DFT results

yttrium substituted on the hafnium site at the 180° domain wall on (010) in ferroelectric Pca2_1 Hf0.5Zr0.5O2, with the tetragonal pattern kept and the polar layers in register, cations ordered in planes that alternate along c, at -2% biaxial strain across the polar axis, charge -1, defect at (0, 0, 0) of the non-polar parent's cell, one defect per 53 Å² of wall / HSE06 on r2SCAN+rVV10 geometries (remark: not checked against measurements; the periodic cell distorts the wall's potential step; a lower state, in which the wall leaves or distant rows reverse, isn't counted; uncorrected for its images' field, which can attract the wall) / binding energy to the wall (positive if they attract): 0.332 eV